Crystal, Space group, Case, Theory, Remark, ΔE relative to P213 [meV/atom]
B2 AlCo, #221, -, MS2, doubtful: it includes the strain energy of another functional's geometry, -203.6
TiPt, #123, -, EAM (force field), -, -106.3
RuGe, #194, started as wurtzite, r²SCAN, -, 506.1